Within HSE06, the monoclinic dysprosium oxide (20-1) surface (space group C2/m, no. 12) (terminated by O over O and 2 Dy, from the bulk band edges) (remark: 4f levels left out) is found to have an electron affinity (EA) of 1.7 eV.
Within HSE06, the triclinic stannous sulfate (011) surface (space group P-1, no. 2) (terminated by Sn over 2 O, from the bulk band edges) is found to have an electron affinity (EA) of 1.0 eV.
Within HSE06, the tetragonal HZO (211) surface (space group I4_1md, no. 109) (terminated by O over Hf, O, O and Zr, from the bulk band edges) is found to have an electron affinity (EA) of 2.2 eV.
the monoclinic BiLaBa2O6 (11-1) surface (space group C2/m, no. 12) (terminated by O over 2 Ba, from the bulk band edges) was studied in r2SCAN, where its electron affinity (EA) equals 1.7 eV.